a-InGaZnO4 (cooling rate 270 K/ps), O atom (bonded to 2 In and 1 Zn; 3.64 Å from the defect) at interstitial H (charge +1; as a hydroxyl; nearest metals Zn at 2.4 Å, Zn at 2.6 Å, In at 2.7 Å, Ga at 3.0 Å and In at 3.0 Å)
functional: r2SCAN
remark: such values missed their lab check; a learned potential made the glass; includes a lasting rearrangement of the glass
¹⁷O quadrupole coupling C_Q (eQV_zz/h): 5.64 MHz
electric field gradient asymmetry parameter: 0.64

wurtzite GaN in P63mc, interstitial Mg, charge +2
functional: HSE06
interatomic separation r(Mg-N) for the 3 N atoms closest to Mg: 2.02 Å
Mg–N stretching force constant for the 3 nearest N neighbors: 6.0 eV/Å²
interatomic separation r(Mg-Ga) for the 3 Ga atoms closest to Mg: 2.34 Å
Mg–Ga stretching force constant for the 3 nearest Ga neighbors: 9.1 eV/Å²
magnesium–nitrogen separation for the 4th to 6th closest neighbouring nitrogen atoms: 2.41 Å
k_stretch(Mg–N) for the 4th–6th nearest N: -1.0 eV/Å²